Computed values

Ba1 Pd1 Sr3 (space group #221); WC; volume 41.7 Å³ per atom
C2 Ir1 La1 (space group #63); PET-OMat-S (machine-learned potential) (remark: without LO-TO splitting); highest zone-center phonon 1268 cm⁻¹
Br2 I1 Li1 (space group #194); HSE06; calculated smallest direct gap 1.930 eV; hole mass (harmonic mean over directions) 1.210 m_e
Cu1 Hf1 Ni1 Rh1 (space group #47), (001)-plane biaxial strain: -0.8%; PET-OMat-S (machine-learned potential) (remark: without LO-TO splitting); highest zone-center phonon 231 cm⁻¹